DFT results

Task: estimate the r2SCAN+D3(BJ) result for a neutral vanadium antisite on the Ir site (next to 10 Ir and 2 V) in VIr7 (space group Fm-3m) (32 atoms per supercell).
Answer: density of states within about 0.4 eV of the Fermi level 0.799 states/eV per atom

Q: What does r2SCAN give for Cr substituting for Al in V3Al (space group Pm-3n) (1 in 8)?
A: The density of states within about 0.4 eV of the Fermi level is 1.108 states/eV per atom, the spin polarisation near the Fermi level is -12.84 %, the net spin moment of the cell is 11.64 μB and the largest spin moment on one atom is 1.615 μB.

Task: estimate the BEEF-vdW result for gamma TiAl.
Answer: density of states within about 0.4 eV of the Fermi level 0.908 states/eV per atom

Task: estimate the AM05 result for La_Sr in Sr3Rh2Zn (space group R-3c) (1-in-12 replacement).
Answer: density of states within about 0.4 eV of the Fermi level 0.465 states/eV per atom

Task: estimate the r2SCAN result for V5P3 (space group P63/mcm).
Answer: density of states within about 0.4 eV of the Fermi level 0.823 states/eV per atom

Q: What does HSE06 give for Cu_Ru in Ru2GaB (space group C2/c) (1-in-12 replacement)?
A: The density of states within about 0.4 eV of the Fermi level is 0.257 states/eV per atom.

Q: What does HSE06 give for Va_N^{0} in Ti6CN (space group P-31c) (48 atoms per supercell)?
A: The density of states within about 0.4 eV of the Fermi level is 0.559 states/eV per atom.

Task: estimate the HSE06 result for Ca_Sr in Sr2CoMoO6 (space group I4/m) (1-in-6 replacement) (remark: not the ground state).
Answer: density of states within about 0.4 eV of the Fermi level 0.000 states/eV per atom, net spin moment of the cell 9 μB and largest spin moment on one atom 2.688 μB

Q: What does AM05 give for WFe3Si2 (space group P4/mmm)?
A: The density of states within about 0.4 eV of the Fermi level is 0.618 states/eV per atom.

Task: estimate the PBEsol result for Mg_Sc (next to 12 Al, 1 Hf and 3 Sc) in Sc3HfAl8 (space group R3m) (1-in-12 replacement).
Answer: density of states within about 0.4 eV of the Fermi level 0.507 states/eV per atom

Q: What does r2SCAN+rVV10 give for Ni_Cu (site 1 of 2) in famatinite (Cu3SbS4) (1-in-12 replacement)?
A: The density of states within about 0.4 eV of the Fermi level is 0.326 states/eV per atom.

Q: What does PBEsol give for In_Zn (6-fold site) in Ti3Zn3N (space group Fd-3m) (1-in-12 replacement)?
A: The density of states within about 0.4 eV of the Fermi level is 0.699 states/eV per atom.